crystal & symmetry & case & method & d$_{min}$(C-Ag) [Å] & shortest distance from C to any Ag site of the undistorted host lattice [Å] & C jump distance [Å] \\
\hline
Ag & #225 & C hopping between interstitial positions, C in 4-fold Ag coordination at the rate-determining saddle point for three-dimensional diffusion & DFT-r2SCAN & 2.01 & 1.48 & 2.90 \\